InGaZnO4 in the amorphous phase, Ga atom (neighbours O at 1.79, 1.85, 1.88 and 1.92 Å; nearest metal Ga at 3.09 Å; 2.33 Å from the defect) at interstitial H (charge +1; as a hydroxyl; nearest metals Zn at 2.2 Å, Ga at 2.3 Å, In at 2.4 Å, In at 2.6 Å and Zn at 2.7 Å) by DFT-r2SCAN (remark: such values missed their lab check; a learned potential made the glass; the sign means little, as η is near 1) -> quadrupole interaction constant C_Q of the ⁷¹Ga nucleus 20.4 MHz, quadrupole asymmetry parameter η 0.92